| formula | space group | system | method | remark | result |
|---|---|---|---|---|---|
| substitutional nitrogen impurity (N_O) in low-density (5.53 g cm⁻³) amorphous InGaZnO₄ | - | at an O site originally bonded to Ga at 1.90 Å, In at 2.25 Å, In at 2.25 Å, In at 2.32 Å | r2SCAN | a learned potential made the glass; not checked against measurements, and a related check on crystals missed; one site in one model | transition level above valence band (+1/-1) 0.72 eV |
| the gas-phase dissociative electron attachment e⁻ + AlCl2(hfac) → AlCl(hfac)⁻ + Cl | - | hfac: hexafluoroacetylacetonato | B2GP-PLYP-D3(BJ)//ωB97X-D3(BJ) | not checked against measurements; a ground state's spin is unsure | thermochemical threshold energy at 0 K 2.71 eV |
| gaseous BMeF2 | - | name: difluoro(methyl)borane | binary-encounter-Bethe (BEB) theory on Hartree-Fock orbitals with an ωB97M-V threshold | not checked against measurements | total electron-impact ionization cross section at 200 eV 5.23 Å²; total electron-impact ionization cross section at 500 eV 3.33 Å²; total electron-impact ionization cross section at 1000 eV 2.09 Å² |
| clean TiN(100) vs. a-SiO₂ with 4.1 OH/nm² | - | initial uptake of HfCl4 after the inhibitor pyridine (100 Pa; a full layer wherever it stays), precursor at 10 Pa | transition-state theory on rev-vdW-DF2//r2SCAN+rVV10 (no better than guessing on published processes) | this method missed its lab check on sticking probabilities; first steps on ideal surfaces, not a film's selectivity; one patch of a glass that a learned potential made; the slab has a lower form; this approach missed its lab check on selectivity; uptake on TiN(100) is rough | log10 of the uptake rate on TiN(100) over that on SiO2 (150 °C) -23.5 |
| layered hexagonal (held flat) AlN with B on 6.25% of the cation sites | - | stress-free, one quasi-random Al45B3N48 cell | PBEsol | not checked against measurements | lattice constant a 3.237 Å; lattice constant c 4.243 Å |
| α-cristobalite-type SiO₂(101) with a surface chlorine concentration of 4.9 × 10¹⁸ atoms m⁻² | - | - | r2SCAN on r2SCAN+rVV10 geometries | - | electronic dielectric constant (in the middle of a thin slab, along its normal) 2.2 |
| clean α-Al₂O₃(0001) | - | C atom (bonded to H and 2 C; one of 5 alike) of intact adsorbed MgCp2, coverage 0.73 per nm² | r2SCAN ΔSCF on r2SCAN+rVV10 geometries | not checked against measurements; partly dissociated, with a bond stretched by over 18% | core-level C 1s binding-energy shift (relative to C bonded to H, 2 C and Mg in gaseous MgCp2) -1.06 eV; initial-state part of the C 1s shift (relative to C bonded to H, 2 C and Mg in gaseous MgCp2) -0.19 eV; final-state (screening) part of the C 1s shift (relative to C bonded to H, 2 C and Mg in gaseous MgCp2) -0.87 eV |
| P-doped 3C-SiC (F-43m, 4.5×10²⁰ cm⁻³, 0.926% of Si sites substituted) | - | periodic array of neutral dopants, at the undoped r2SCAN lattice, no spin-orbit coupling | LAK on r2SCAN geometries | the same calculation in HSE06 missed its lab check | calculated change in the band gap (undoped host with as many electrons in jellium) -0.015 eV; optical effective mass (undoped host with as many electrons in jellium) 0.336 m_e; unscreened plasma energy (undoped host with as many electrons in jellium) 1.36 eV |
| SiMe3Cl adsorbed on hydroxylated monoclinic ZrO2(-111), with 4.5 bridging OH per nm² | - | coverage 0.75 per nm², intact | r2SCAN+rVV10 | at best metastable, as a reacted form is lower in r2SCAN+rVV10 | deformation energy of the surface 0.04 eV; deformation energy of the adsorbate 0.03 eV; interaction energy of the deformed adsorbate and surface -0.75 eV; nonlocal dispersion term of the adsorption energy -0.38 eV |
| fcc Al | - | interstitial H diffusion, path: the lowest for long-range travel | PBEsol | a rival form or path lies close; this method missed its lab check | migration volume (positive if pressure raises the barrier) 0.4 Å³; slope of the migration barrier with tensile biaxial strain in the (111) plane (minimum over orientations) -18 meV/%; slope of the migration barrier with tensile biaxial strain in the (111) plane (maximum over orientations) 3 meV/%; slope of the migration barrier with tensile strain under uniaxial stress along [100] -1 meV/% |
| layer of atomic O on the Ni/Si-terminated NiSi(111) surface | - | axes b < a < c, 10.4 O atoms/nm² | BEEF-vdW on rescaled rev-vdW-DF2 geometries | the same calculation in rev-vdW-DF2 missed its lab check on pure metals; the layer reconstructs the surface, and other reconstructions may be lower | mean adsorption energy per O atom (O taken from gaseous H2O minus H2, negative if exothermic) -1.17 eV |
| bare Si(100), with buckled dimers (p(2×2)) | - | band of the N-C stretch of CH3 bonded to N (mixed with the rock of CH3 bonded to N; N-C stretch of CH2 bonded to C and N; the higher in wavenumber of 2 such; one mode per cell) at the reacting site after the step Hf(NEtMe)4 → Hf(NEtMe)3* + NEtMe*, 1.2 nm² cell | r2SCAN+rVV10 | not checked against measurements; this method's intensities are noisy on Si and Ge, and weak ones by twofold or more; the product may have lower forms | infrared intensity (per cell, field normal to the surface) 1.8 km/mol |
| tetragonal Al₃Nb | I4/mmm | random substitution of aluminum by niobium, D022 structure, 6.2 per 100 lattice sites, or 8% of the Al sites | PBEsol | - | typical distance from Nb to the nearest Nb 2.86 Å; typical distance from Nb to the nearest Al 2.71 Å; typical distance from Al to the nearest Al 2.72 Å |
| Pd3 cluster on Mo(110) | - | lowest form found, unreacted with the surface | r2SCAN+rVV10 | this method missed its lab check | binding energy per atom against isolated adatoms (positive if bound) 0.10 eV; energy to detach one atom as an isolated adatom 0.19 eV; binding energy per atom against free atoms (positive if bound) 4.91 eV |
| an SnS-type monolayer of SnTe | - | at +4% strain along the zigzag axis with the other axis held, in a form with no polar shift, on the polar form's lattice | r2SCAN | not checked against measurements | energy relative to the polar form 56.58 meV per 4-atom cell |
| clean Ir(111) | - | surface Ir atom (bonded to 9 Ir, and to 2 N of the adsorbate; 0.3 Å above the adsorbate-free surface's top heavy atom) beside the adsorbed product of the step N2H4 → NH2* + NH2* (N2H4 dissociates at its N-N bond), coverage 0.98 per nm² | PBEsol ΔSCF on r2SCAN+rVV10 geometries | the product may have lower forms | core-level Ir 4f7/2 binding energy (from the Fermi level, calibrated to one measured line) 60.95 eV; core-level Ir 4f7/2 binding-energy shift (relative to the substrate's own line) 0.14 eV |